| compound | space group | theory | result |
|---|---|---|---|
| strontium iridium hydride (SrIrH7) | P212121, No. 19 | r2SCAN+rVV10, harmonic | r2SCAN frequency of the lowest optical mode at Γ (negative values denote imaginary frequencies) 10 cm^-1; max. phonon frequency at q = 0 (r2SCAN, without NAC) 2236 cm^-1; lowest r2SCAN phonon frequency at zone-boundary points q = G/2 (negative if imaginary) 36 cm^-1; r2SCAN most negative phonon frequency (0 if no imaginary modes) 0 cm^-1; highest lattice vibrational frequency from the r2SCAN meta-GGA 2236 cm^-1; avg. phonon freq. (DFT, r2SCAN) 919 cm^-1 |
| monoclinic ScOF | - | DFT-HSE06 | calculated direct gap E_g^dir 6.53 eV |